Simulation summary

According to r²SCAN+SOC, As$_2$S$_5$ (arsenic pentasulfide) [Fdd2] has an enthalpy of formation of -0.10 eV atom⁻¹. Experimentally, As2S5 (amorphous) has a formation enthalpy of -34.76 kcal/mol (298 K).
According to LAK, the neutral V$_{Al}$ defect (2-fold site) in RuAl$_5$ [I4/mcm] (supercell of 24 atoms, under ruthenium-rich conditions) (remark: doubtful: it includes the strain energy of another functional's geometry) has an E$_{form}$ of 1.87 eV.